When Ga3Ru4Ge [Pmmm, orthorhombic] is calculated with r2SCAN, the C44 is 91.2 GPa, the C55 is 98.3 GPa and the C66 is 99.1 GPa.
When GeSi2Se6 [C2/c, monoclinic] is calculated with r2SCAN+rVV10, the C11 is 53.2 GPa, the C12 is 25.4 GPa, the C13 is 15.1 GPa, the C22 is 36.8 GPa, the C23 is 18.2 GPa and the C33 is 42.9 GPa.
We ran r2SCAN on SnInPd4Mg2 [R-3m, rhombohedral] and found that its C11 is 197 GPa, its C12 is 95.4 GPa, its C13 is 78.4 GPa, its C33 is 216 GPa, its C44 is 34.1 GPa and its C14 is -22.8 GPa.
We ran r2SCAN on Au8Al2Si [Immm] (remark: elastically unstable) and found that its C11 is 192 GPa, its C12 is 112 GPa, its C13 is 128 GPa, its C22 is 124 GPa, its C23 is 81.6 GPa and its C33 is 105 GPa.